When H2O2 on the fully Si–Cl terminated Si(111) surface (adsorbed as the whole molecule, 0.87 per square nanometre) is calculated with RPBE-D3//r2SCAN+rVV10 (remark: not checked against measurements; at best metastable, as a reacted form is lower in r2SCAN+rVV10), the E_ads (negative for stable adsorption) is -0.16 eV.

We ran RPBE-D3//r2SCAN+rVV10 on GaN(0001) with OH on three of every four top Ga atoms and H2O on the fourth, with adsorbed N2H4 (adsorbed as the whole molecule, 0.95 per square nanometre) (remark: not checked against measurements; the slab has an unscreened polarization field; the surface is metastable, as it has a lower form; at best metastable, as a reacted form is lower in r2SCAN+rVV10) and found that its E_ads (negative for stable adsorption) is -0.69 eV.

We ran RPBE//rev-vdW-DF2 on Si2H6 on Ni/Si-terminated NiSi(111) with 8.6 preadsorbed CO per nm² (surface cell area 1.16 nm²) (remark: the same calculation in rev-vdW-DF2 missed its lab check on clean surfaces; the surface itself rearranges) and found that its adsorption energy (negative values indicate binding) is 0.31 eV.

When N2O adsorbed on Mo(110) precovered with 1.1 PhMe per nm² (1.75 nm² cell) is calculated with RPBE//rev-vdW-DF2 (remark: the same calculation in rev-vdW-DF2 missed its lab check on clean surfaces; an adsorbed state may be short-lived; it may split as it lands), the adsorption energy (negative values indicate binding) is -1.52 eV.

We ran RPBE//rev-vdW-DF2 on SiH2I2* on Si/Ti-terminated Ti5Si3(0001) (remark: the same calculation in rev-vdW-DF2 missed its lab check; the program warned about an electronic state; an adsorbate has partly split; some starts fell apart, so it may be short-lived) and found that its adsorption energy (negative values indicate binding) is -1.86 eV and its formation energy E_f with respect to gaseous HI, SiH4 and H2 is -3.08 eV.

We ran RPBE//rev-vdW-DF2 on I adatom on Ir(111) with 2.5 Me-amd per nm² preadsorbed (1.61 nm² cell, Me-amd: N,N'-dimethylacetamidinate) (remark: the same calculation in rev-vdW-DF2 missed its lab check on clean surfaces) and found that its adsorption energy (negative values indicate binding) is -2.15 eV.

We ran optB88-vdW//rev-vdW-DF2 on Ru(dmpd)2 adsorbed on Ru(0001) precovered with 5.0 O per nm² (1.59 nm² cell, dmpd: 2,4-dimethylpentadienyl) (remark: the same calculation in rev-vdW-DF2 missed its lab check on clean surfaces) and found that its adsorption energy (negative values indicate binding) is -1.28 eV and its ΔΔE_ads vs. clean surface (positive = weaker binding) is 0.13 eV.

We ran r2SCAN+rVV10 on CO adsorbed on fluorinated α-Al2O3(1-102), with 8.2 terminal F and 8.2 bridging F per nm² (coverage 0.82 per nm², intact) (remark: not checked against measurements; the surface is metastable, as it has a lower form) and found that its E_ads (negative for stable adsorption) is -0.19 eV.

When SiHCl3 on F-functionalized α-cristobalite SiO2(101) (4.9 F per nm²) (adsorbed as the whole molecule, 0.61 per square nanometre) is calculated with RPBE-D3//r2SCAN+rVV10 (remark: not checked against measurements), the E_ads (negative for stable adsorption) is -0.32 eV.

When SiMe3(NHSiMe3) adsorbed on fluorinated bixbyite Y2O3(111), with 3.1 bridging F per nm² (adsorbed as the whole molecule, 0.52 per square nanometre) is calculated with r2SCAN+rVV10 (remark: not checked against measurements), the E_ads (negative for stable adsorption) is -1.17 eV.

When Si2Cl6 adsorbed on Si-terminated IrSi(011) (axes b < a < c) precovered with 2.5 CH2CHCH2 per nm² (surface cell area 1.57 nm²) is calculated with r2SCAN+rVV10//rev-vdW-DF2 (remark: the same calculation in rev-vdW-DF2 missed its lab check on clean surfaces), the adsorption energy (negative values indicate binding) is -0.57 eV and the ΔΔE_ads vs. clean surface (positive = weaker binding) is 0.09 eV.

We ran r2SCAN+rVV10//rev-vdW-DF2 on MoI4 adsorbed on Si-terminated Mo3Si(110) precovered with 14.8 H per nm² (1.35 nm² cell) (remark: the same calculation in rev-vdW-DF2 missed its lab check on clean surfaces; the layer rearranges into a higher form than its reference, and a lower one may exist; an adsorbed state may be short-lived) and found that its adsorption energy (negative values indicate binding) is -3.33 eV.

We ran vdW-DF2 on Ti(NMe2)4 adsorbed on clean Cu(100) (adsorbed as the whole molecule, 0.99 per square nanometre) (remark: the same calculation in r2SCAN+rVV10 missed its lab check) and found that its E_ads (negative for stable adsorption) is -0.65 eV.

When HF adsorbed on Al-terminated Al3Ti(110) precovered with 15.0 F per nm² (surface cell area 1.4 nm²) is calculated with optB88-vdW//rev-vdW-DF2 (remark: the same calculation in rev-vdW-DF2 missed its lab check on clean surfaces; the surface itself rearranges; the layer rearranges into a lower form than its reference; may include a further rebuilding of the surface), the adsorption energy (negative values indicate binding) is -0.26 eV and the ΔΔE_ads vs. clean surface (positive = weaker binding) is 0.01 eV.

We ran r2SCAN+rVV10//rev-vdW-DF2 on AlI3 adsorbed on Al-terminated θ-CuAl2(001) precovered with 2.2 hfac per nm² (1.83 nm² cell, hfac: hexafluoroacetylacetonate) (remark: the same calculation in rev-vdW-DF2 missed its lab check on clean surfaces; the surface itself rearranges; the layer rearranges into a higher form than its reference, and a lower one may exist; an adsorbed state may be short-lived; the layer has a lower arrangement that the search missed; the search may have missed a lower arrangement of the layer) and found that its adsorption energy (negative values indicate binding) is -1.04 eV.

We ran optB88-vdW//rev-vdW-DF2 on Si2H6 adsorbed on Si-terminated CoSi2(111) precovered with 2.7 Me-amd per nm² (1.49 nm² cell, Me-amd: N,N'-dimethylacetamidinate) (remark: the same calculation in rev-vdW-DF2 missed its lab check on clean surfaces; the layer has a lower arrangement that the search missed) and found that its adsorption energy (negative values indicate binding) is -0.90 eV.

We ran rev-vdW-DF2//r2SCAN+rVV10 on acetylacetone (enol) adsorbed on diamond(111), with one H on each top C atom (adsorbed as the whole molecule, 1.14 per square nanometre) (remark: not checked against measurements) and found that its E_ads (negative for stable adsorption) is -0.44 eV.

We ran r2SCAN+rVV10//rev-vdW-DF2 on Rh(C2H4)2(acac) adsorbed on Rh(111) precovered with 7.6 CO per nm² (1.57 nm² cell, acac: acetylacetonate) (remark: the same calculation in rev-vdW-DF2 missed its lab check on clean surfaces; the slab's lower magnetic state isn't used) and found that its adsorption energy (negative values indicate binding) is -2.57 eV.

When SiH4* on Co/Si-terminated CoSi(100) bearing 0.6 pre-adsorbed 1,4-diisopropyl-1,4-diazabutadiene (iPr-dad) molecules per nm² (1.56 nm² cell, iPr-dad: 1,4-diisopropyl-1,4-diazabutadiene) is calculated with r2SCAN+rVV10//rev-vdW-DF2 (remark: the same calculation in rev-vdW-DF2 missed its lab check on clean surfaces; the energy of spin polarization is rev-vdW-DF2's; an adsorbed state may be short-lived; the slab's lower magnetic state isn't used), the adsorption energy (negative values indicate binding) is -1.41 eV.

When NH2 on an initially clean (110) surface of GaSb (adsorbed as the whole molecule, 0.63 per square nanometre) is calculated with r2SCAN+rVV10 (remark: this method missed its lab check), the E_ads (negative for stable adsorption) is -2.07 eV.

We ran RPBE//rev-vdW-DF2 on SiH4 on PtSi(011) (axes b < a < c), Si termination, precovered with 5.7 F per nm² (surface cell area 1.58 nm²) (remark: the same calculation in rev-vdW-DF2 missed its lab check on clean surfaces; the surface itself rearranges; the layer rearranges into a lower form than its reference; it may split as it lands) and found that its adsorption energy (negative values indicate binding) is 0.21 eV and its ΔΔE_ads vs. clean surface (positive = weaker binding) is 0.09 eV.

We ran rev-vdW-DF2 on CO adsorbed on TiN(111), with a full layer of F in the places of the next N (coverage 1.08 per nm², intact) (remark: not checked against measurements; an idealized termination; a bond of the surface opens) and found that its E_ads (negative for stable adsorption) is 0.40 eV.

We ran RPBE-D3//r2SCAN+rVV10 on Ru(EtCp)2 adsorbed on bare MgO(100) (adsorbed as the whole molecule, 0.71 per square nanometre) (remark: not checked against measurements) and found that its E_ads (negative for stable adsorption) is -1.17 eV.

We ran r2SCAN+rVV10 on PH3 on an initially clean (110) surface of RuO2 (adsorbed as the whole molecule, 0.85 per square nanometre) (remark: this method missed its lab check; the slab's magnetism is unchecked; the slab's magnetism is probably much exaggerated; at best metastable, as a reacted form is lower in r2SCAN+rVV10) and found that its E_ads (negative for stable adsorption) is -1.63 eV.

When acetylacetone (enol) adsorbed on bare anatase TiO2(001) (adsorbed as the whole molecule, 0.78 per square nanometre) is calculated with ωB97M-V//r2SCAN+rVV10 (remark: the real surface's reconstruction is left out; the surface is metastable, as it has a lower form; at best metastable, as a reacted form is lower in r2SCAN+rVV10; a bond of the surface opens), the E_ads (negative for stable adsorption) is -2.47 eV.

When acetic acid adsorbed on Ge(111), with one Cl on each top Ge atom (adsorbed as the whole molecule, 0.80 per square nanometre) is calculated with rev-vdW-DF2//r2SCAN+rVV10 (remark: not checked against measurements), the E_ads (negative for stable adsorption) is -0.22 eV.

We ran rev-vdW-DF2 on Al(CH3)2Cl on Al/Ir-terminated IrAl(110) with 2.9 preadsorbed CH2CHCH2 per nm² (surface cell area 1.02 nm²) (remark: this method missed its lab check on clean surfaces) and found that its adsorption energy (negative values indicate binding) is -1.76 eV and its ΔΔE_ads vs. clean surface (positive = weaker binding) is 0.17 eV.

We ran optB88-vdW//rev-vdW-DF2 on an atomic Cl adsorbate on the Si termination of NiSi2(111) after preadsorption of CH3 to a surface density of 3.5 per nm² (surface cell area 1.15 nm²) (remark: the same calculation in rev-vdW-DF2 missed its lab check on clean surfaces) and found that its adsorption energy (negative values indicate binding) is -3.56 eV and its ΔΔE_ads vs. clean surface (positive = weaker binding) is 0.01 eV.

We ran RPBE//rev-vdW-DF2 on CH3 on Al/Rh-terminated RhAl(110) with 3.0 preadsorbed PF3 per nm² (surface cell area 1.01 nm²) (remark: the same calculation in rev-vdW-DF2 missed its lab check on clean surfaces) and found that its adsorption energy (negative values indicate binding) is -1.37 eV and its ΔΔE_ads vs. clean surface (positive = weaker binding) is -0.01 eV.

We ran r2SCAN+rVV10//rev-vdW-DF2 on SiH3Cl on I-covered, Si-terminated TiSi2(111) (C54 phase, I coverage 5.9 nm⁻²) (surface cell area 1.36 nm²) (remark: the same calculation in rev-vdW-DF2 missed its lab check on clean surfaces; the layer has a lower arrangement that the search missed) and found that its adsorption energy (negative values indicate binding) is -0.28 eV.

We ran rev-vdW-DF2 on Ru(tmm)(CO)3 adsorbed on Al-terminated RuAl(100) precovered with 6.2 CH3 per nm² (1.61 nm² cell, tmm: trimethylenemethane) (remark: this method missed its lab check on clean surfaces) and found that its adsorption energy (negative values indicate binding) is -0.62 eV and its ΔΔE_ads vs. clean surface (positive = weaker binding) is 0.91 eV.

When Si(OEt)4 adsorbed on hydroxylated monoclinic HfO2(001), with 7.6 bridging OH per nm² (adsorbed as the whole molecule, 0.95 per square nanometre) is calculated with r2SCAN+rVV10 (remark: not checked against measurements), the E_ads (negative for stable adsorption) is -1.83 eV.